* CsCl-type tin(II) telluride: AM05 (remark: doubtful: it includes the strain energy of another functional's geometry) ΔE relative to the B1 phase 204.4 meV atom⁻¹